1. tetragonal ordered Si0.25Ge0.75 (P-4m2), -1% (001) biaxial strain: GFN1-xTB (tight binding) (remark: doubtful: the gap is so narrow that the bands may be crossed or inverted) computed electronic band gap 0.1 eV
2. GeS2 (germanium(IV) sulfide), 2D form: PBE computed electronic band gap 1.5 eV
3. tetragonal yttrium oxychloride, +3.38% shear, axes [001] and [100]: HSE06 computed electronic band gap 6.5 eV
4. trigonal ordered Sn0.25Si0.75 (P3m1), ε = +3.6% along [1-100], all other strain components zero: HSE06 computed electronic band gap 0.3 eV
5. orthorhombic PbSnTe2 (Pmm2): PBEsol computed electronic band gap 0.2 eV
6. Mo4S3Se4Te (Cm): LAK computed electronic band gap 0.7 eV
7. tetragonal Ni3Cu4 (I4/mmm): vdW-DF-C09 computed electronic band gap 0.0 eV
8. cubic CaLaBi2O6 (Fm-3m), lattice parameters set to CaLaTi2O6 values: PBE computed electronic band gap 0.0 eV